Simulation summary

* Ti2TaNbN4 (I4/mmm): MACE-MPA-0 (machine-learned potential) softest optical mode frequency at q = 0 (negative if unstable) 33.17 cm⁻¹